Al2Ga3N3As2 (C2)
functional: r2SCAN meta-GGA
mixing enthalpy with respect to C2 Ga5N3As2 and C2 Al5N3As2: 20.58 meV atom⁻¹

Al4GaN3As2 (P1)
functional: GGA-PBEsol
mixing enthalpy with respect to C2 Ga5N3As2 and C2 Al5N3As2: 19.09 meV atom⁻¹
hole effective mass (harmonic mean over directions): 1.430 m_e